DFT results

At the transition-state theory on optB88-vdW//r2SCAN+rVV10 (no better than guessing on published processes) level, the initial uptake of MoF6 with no inhibitor on bare Mo(110) versus amorphous Al2O3 with 7.2 F per nm² (p_precursor = 10 Pa) (remark: r2SCAN+rVV10 missed its lab check on sticking probabilities; first steps on ideal surfaces, not a film's selectivity; one patch of a glass that a learned potential made; the limits are for a further step that takes 1 s or no time; the slab has a lower form; this approach missed its lab check on selectivity; uptake on Mo(110) may be too high; uptake on fluorinated Al2O3 is rough) shows a lower limit of log10 of the uptake rate on Mo(110) over that on fluorinated Al2O3 (400 °C) of 0.0, a lower limit of log10 of the uptake rate on Mo(110) over that on fluorinated Al2O3 (550 °C) of 0.0, a upper limit of log10 of the uptake rate on Mo(110) over that on fluorinated Al2O3 (400 °C) of 2.5 and a upper limit of log10 of the uptake rate on Mo(110) over that on fluorinated Al2O3 (550 °C) of 5.0.